InRuF6 in R-3m, no. 166
functional: LDA
remark: not the ground state
largest spin moment on one atom: 1.175 μB

PtCoSi in P4/nmm, no. 129, -2.25% strain applied along the [001] axis
functional: PBEsol
theoretical band gap: 0.00 eV

Au2NpGe2 in I4/mmm, no. 139
functional: PBEsol+SOC
remark: not the ground state
density of states within about 0.2 eV of the Fermi level: 1.542 states/eV per atom
largest spin moment on one atom: 3.502 μB
largest orbital moment on one atom, in size: 3.835 μB

Rb2GeBr3Cl2I in P1, no. 1
functional: HSE06
theoretical band gap: 1.10 eV

HgCaGe in P4/nmm, no. 129
functional: PET-MAD-S 1.6 (machine-learned potential)
formation energy: -0.41 eV per atom

CrOCl, 2D slab, uniaxial strain εyy = -1%, y in-plane and ⊥ shortest lattice vector
functional: HSE06
electron affinity: 4.21 eV

Ir7W in Fm-3m, no. 225
functional: GFN1-xTB (tight binding)
volume: 15.3 Å³ per atom

CdZn4SSe4 in I-4m2
functional: GAM
formation energy: -0.55 eV per atom

Cu2Ag in C2/m
functional: PBEsol
density of states within about 0.2 eV of the Fermi level: 0.294 states/eV per atom
energy relative to the P63/mmc structure: -111.4 meV/atom

Pd5Pt in P-62m
functional: PET-OMat-S (machine-learned potential)
shear modulus (Hill average): 37.36 GPa
Young's modulus (Hill average): 104.7 GPa
elastic constant C11: 238.8 GPa
elastic constant C12: 165.5 GPa
elastic constant C13: 126.9 GPa
elastic constant C33: 263.4 GPa

WIn6O12 in R-3, no. 148, sheared by +3.6% between the [1-100] and [0001] axes
functional: PBE0@PBE
theoretical smallest direct gap: 4.373 eV

Pb5Sn3O8 in I4mm, no. 107
functional: DD-r²SCANH
remark: doubtful
onset of strong absorption (10 per μm): 3.632 eV

SbCl5 in P21/c, no. 14, under an applied pressure of 1 GPa
functional: rVV10
electron effective mass: 0.65 electron masses

InLi6Ba2 in P-3m1, no. 164, -3% strain applied along the [0001] axis
functional: PBEsol
volume: 27.6 Å³ per atom

PbCl2-type CdF2, +2% (010) biaxial strain
functional: BLYP
remark: doubtful
hole mass (harmonic mean over directions): 6.055 m_e

In5AsAlP7 in R3m, no. 160, -2% (0001) biaxial strain
functional: r2SCAN
density of states within about 0.4 eV of the Fermi level: 0.167 states/eV per atom
energy relative to the unstrained cell: 9.953 meV/atom
mean in-plane stress, positive in tension: -3.293 GPa

NbHfPbNaO6 in F-43m, no. 216
functional: PBEsol
remark: doubtful
electron effective mass: 0.53 electron masses

MnTiVS4 in Cm
functional: PBEsol
volume: 14.8 Å³ per atom

AgCu4Ir in P3m1, no. 156
functional: MACE-MPA-0 (machine-learned potential)
lowest optical phonon at the zone centre (negative if imaginary): 41.52 cm⁻¹

β-PbCsBr3
functional: optB88-vdW
theoretical smallest direct gap: 1.891 eV

ZrCu2Cs2Te4 in C2, no. 5
functional: PBEsol
remark: doubtful: it relaxed to a cell whose proportions differ from the given one's by over 8%
volume: 32.7 Å³ per atom

BiLaZn2O6 in R-3, no. 148, sheared by +1.8% between the [11-20] and [1-100] axes
functional: HSE06
theoretical band gap: 3.43 eV

GeAs2Te4 in R-3m, no. 166, +0.5% (0001) biaxial strain
functional: rev-vdW-DF2
energy relative to the unstrained cell: 0.346 meV/atom
mean in-plane stress, positive in tension: 0.408 GPa

Cd3Zn3Se5Te in P3m1
functional: PBEsol
remark: doubtful: two programs disagree under PBEsol
hole mass (harmonic mean over directions): 0.314 m_e

CuCo2VZr2 in P21/m, no. 11
functional: PET-OMat-S (machine-learned potential)
transverse speed of sound in a polycrystal: 2.829 km/s
elastic Debye temperature: 384.4 K

Fe2Ni9Pb in P4/mmm
functional: LDA
density of states within about 0.4 eV of the Fermi level: 0.863 states/eV per atom
spin polarisation near the Fermi level: -39.60 %
largest spin moment on one atom: 2.842 μB

RuAl2 in Fm-3m, on the lattice of PtAl2
functional: HSE12s
density of states within about 0.2 eV of the Fermi level: 0.355 states/eV per atom
mean Fermi velocity: 9.225 10⁵ m/s

C8H12S4 in P-1, no. 2
functional: HSE06+D3
longest distance from C to its first shell of neighbours: 1.611 Å

Y4SeTe2 in R-3m, no. 166
functional: PBEsol
density of states within about 0.2 eV of the Fermi level: 0.896 states/eV per atom
shear modulus (Hill average): 31.20 GPa
Young's modulus (Hill average): 80.31 GPa
elastic constant C11: 103.0 GPa
elastic constant C12: 28.54 GPa
elastic constant C13: 50.74 GPa

Fe2P2O7 in C2/m, -0.5% uniaxial strain along [010]
functional: TASK
largest spin moment on one atom: 3.760 μB

HfPtIn5 in P4/mmm
functional: HISS
volume: 21.9 Å³ per atom

Zr2S3 in C2/m, no. 12, -2.25% strain applied along the [100] axis
functional: PBEsol
density of states within about 0.2 eV of the Fermi level: 0.429 states/eV per atom
energy relative to the unstrained cell: 3.899 meV/atom
uniaxial stress, positive in tension: -2.847 GPa